Simulation summary

Ba2RuTaO6 in P4/mmm / DFT (PBE) / magnetic moment 0.1 μB/atom
CoNiO2 in R-3m, biaxially strained by +2.4% in the (11-20) plane / DFT (PBE) / magnetic moment 0.2 μB/atom
MnRu3 in P4/mmm, lattice fixed to that of MnFe3 / DFT (PBEsol) / magnetic moment 0.5 μB/atom
Co4NiPtCu2 in P2/m / DFT (LDA) / magnetic moment 0.9 μB/atom
L12 FeNi3 / DFT (PBE) / magnetic moment 1.2 μB/atom [measured: saturation moment per atom 1.2 μB (Cu3Au type, ordered, approximate)]
PdNi in R-3m / DFT (LDA) / magnetic moment 0.5 μB/atom
Mn2NiAgSb2 in R3m / RPBE / magnetic moment 1.5 μB/atom
MnFeF5 in C2/c / DFT (r2SCAN) / magnetic moment 0.0 μB/atom
InVNAs in P3m1 / DFT (PBE) / magnetic moment 0.3 μB/atom
Fe3Co2Ni in Cmmm / DFT (PBE) / magnetic moment 2.0 μB/atom
PdCo2 in P6_3/mmc / DFT (PBE) / magnetic moment 1.3 μB/atom
Fe2PBr in R-3m, 3 GPa / DFT (PBE) / magnetic moment 0.5 μB/atom
NbCrN2 in P4/mmm, uniaxial strain ∥ [100]: +1.5% / hybrid DFT (HSE06) / magnetic moment 0.6 μB/atom
Ba3Ti4Cr2O15 in C2 / PBE+U / magnetic moment 0.2 μB/atom
Hf2TiVO8 in P2/m, [001]–[010] shear strain: +4.5% / DFT (PBE) / magnetic moment 0.1 μB/atom
Ba2FeVO6 in P4/mmm / DFT (r2SCAN) / magnetic moment 0.5 μB/atom
CrTiCN in R3m, -3% biaxial strain parallel to (0001), zero out-of-plane strain / DFT (PBEsol) (remark: doubtful) / magnetic moment 0.1 μB/atom
Pt4GeV in P-6m2, biaxially strained by -2.4% in the (0001) plane / DFT (r2SCAN) / magnetic moment 0.3 μB/atom
InGaCuO4 in R3m / DFT (PBE) / magnetic moment 0.1 μB/atom
MnFe2Co4Ni5 in Pmmm, 8 GPa / r²SCAN+rVV10 / magnetic moment 1.6 μB/atom
hexagonal Laves phase NbFe2, biaxially strained by +1% in the (0001) plane / WC / magnetic moment 0.7 μB/atom
NiSnO2Cl2, two-dimensional (2D) nanosheet, uniaxial strain εxx = +0.75%, x ∥ shortest lattice vector / DFT (PBE) (remark: doubtful: the k-mesh, or the interpolation on it, may be too coarse) / magnetic moment 0.3 μB/atom
Bi2FeAlO6 in R-3, biaxially strained by -1% in the (0001) plane / DFT (r2SCAN) / magnetic moment 0.5 μB/atom
LuMn6Pb6 in P6/mmm / DFT (PBE) / magnetic moment 1.4 μB/atom
FePO4-II, biaxially strained by -2% in the (001) plane / DFT (PBE) / magnetic moment 0.8 μB/atom
LaVO3 in R-3c / AM05 / magnetic moment 0.4 μB/atom
MgCoO3 in Pm-3m / LAK (remark: doubtful) / magnetic moment 0.5 μB/atom
Nb2TiO6 in P-3m1 / DFT (PBEsol) / magnetic moment 0.0 μB/atom
Fe5Co2 in Fmmm / DFT (r2SCAN) / magnetic moment 2.4 μB/atom
Cr2Ni3B6 in Amm2 / DFT (PBE) / magnetic moment 0.0 μB/atom
PdCoNi6 in R-3m / vdW-DF-C09 / magnetic moment 0.7 μB/atom
SnMoO4 in Cmmm / DFT (LDA) / magnetic moment 0.3 μB/atom